Calculated properties

When InAs in F-43m (under a constant hydrostatic pressure of 4 GPa, in shear on (111) along [11-2], other stresses relaxed, stress and strain counted from the hydrostatic state) is calculated with DFT (PBEsol), the τ_true at shear strain γ = 1.4% is 0.27 GPa, the τ_true at shear strain γ = 3.5% is 0.64 GPa, the τ_true at shear strain γ = 7% is 1.21 GPa, the τ_true at shear strain γ = 10.5% is 1.64 GPa, the τ_true at shear strain γ = 14% is 1.98 GPa and the τ_true at shear strain γ = 17.5% is 2.24 GPa. We ran optB88-vdW on BN in No. 194 (layered hexagonal structure, in shear on (10-10) along [-12-10], other stresses relaxed) (remark: past the first instability in r2SCAN+rVV10) and found that its τ_true at shear strain γ = 24.5% is 73.3 GPa, its τ_true at shear strain γ = 28% is 80.1 GPa, its τ_true at shear strain γ = 31.5% is 85.1 GPa, its τ_true at shear strain γ = 35% is 88.6 GPa, its τ_true at shear strain γ = 38.5% is 89.2 GPa and its τ_true at shear strain γ = 42% is 88.1 GPa. We ran RPBE on Ni2Al3 in No. 164 (D513 structure, in shear on (0001) along [-12-10], other stresses relaxed) (remark: the indices depend on the axes' setting, which may be turned 180° about c from the usual one) and found that its τ_true at shear strain γ = 18.4% is 12.5 GPa, its τ_true at shear strain γ = 19.2% is 12.4 GPa, its τ_true at shear strain γ = 20.1% is 11.9 GPa and its τ_true at shear strain γ = 21% is 8.56 GPa. When ZnS in F-43m (in shear on (111) along [11-2], other stresses relaxed) is calculated with DFT (PBEsol), the τ_true at shear strain γ = 56% is 5.24 GPa. We ran DFT (r2SCAN) on CoAl in Pm-3m (in shear on (001) along [100], other stresses relaxed) (remark: run without spin, though a magnetic state lies lower at the highest stress) and found that its τ_true at shear strain γ = 21% is 28.1 GPa, its τ_true at shear strain γ = 24.5% is 30.0 GPa, its τ_true at shear strain γ = 28% is 30.8 GPa, its τ_true at shear strain γ = 31.5% is 30.5 GPa and its τ_true at shear strain γ = 35% is 29.4 GPa. When Si in No. 194 (hexagonal-diamond structure, in shear on (0001) along [1-100], other stresses relaxed) is calculated with DFT (PBEsol), the τ_true at shear strain γ = 1.4% is 0.66 GPa, the τ_true at shear strain γ = 3.5% is 1.65 GPa, the τ_true at shear strain γ = 7% is 3.27 GPa, the τ_true at shear strain γ = 10.5% is 4.78 GPa, the τ_true at shear strain γ = 14% is 6.10 GPa and the τ_true at shear strain γ = 17.5% is 7.07 GPa. We ran DFT (r2SCAN) on BaTiO3 in No. 99 (tetragonal perovskite structure, in shear on (011) along [100], other stresses relaxed) (remark: in r2SCAN the structure is unstable, or nearly so, even before it's strained) and found that its τ_true at shear strain γ = 1.4% is 0.97 GPa, its τ_true at shear strain γ = 1.92% is 1.56 GPa, its τ_true at shear strain γ = 2.4% is 2.15 GPa, its τ_true at shear strain γ = 3.5% is 3.30 GPa, its τ_true at shear strain γ = 7% is 6.93 GPa and its τ_true at shear strain γ = 10.5% is 10.1 GPa.